Simulation summary

According to PBE0, wurtzite AlN has a theoretical band gap of 6.27 eV. In the lab, it shows a band gap of 6.2 eV (wurtzite, 298 K).
According to DFT (r2SCAN), cubic Ta-Mo compound TaMo (space group Pm-3m) has a volume of 16.7 Å³ per atom.
According to PET-OMAD-S (machine-learned potential), rhombohedral InBP2 (space group R3m) has an elastic constant C44 of 44.31 GPa, a Poisson's ratio (Hill average) of 0.285, a Vickers hardness (empirical estimate) of 6.654 GPa, a longitudinal speed of sound in a polycrystal of 5.784 km/s, a transverse speed of sound in a polycrystal of 3.170 km/s and an elastic Debye temperature of 403.3 K.
At the MS2 level, antifluorite Li2Se (space group Fm-3m) ((111) biaxial strain, ε = +1%) shows a theoretical smallest direct gap of 4.041 eV.
According to DFT (PBEsol), trigonal MgGeAs2 (space group P3m1) has a formation energy of -0.10 eV per atom.
At the DFT (PBE) level, B2 ZnNi shows a formation energy of -0.24 eV per atom.
According to DFT (PBEsol), Ca3PbTe4 (space group Pm-3m) (remark: doubtful) has a mean electronic relative permittivity of 9.826 and a long-wavelength refractive index (mean over directions) of 3.135.
At the DFT (PBEsol) level, lonsdaleite Ge shows a bulk modulus of 66 GPa. When Ge (diamond, Fd-3m) is measured, the bulk modulus is 75 GPa (300 K).